Simulation summary

| compound | space group | functional | enthalpy of mixing ΔH_mix from the P-3c1 end members Mg4Ta2O9 and Mg4Nb2O9 [meV per atom] |
|---|---|---|---|
| Mg8Ta3NbO18 | P3, no. 143 | MACE-MPA-0 (machine-learned potential) | -0.256 |